First-principles data

AgMgSbO4 [I-4] / RPA@r2SCAN / enthalpy of formation -1.50 eV atom⁻¹
Pb2SrBaSb2O [#44] / HSE06 / enthalpy of formation -1.01 eV atom⁻¹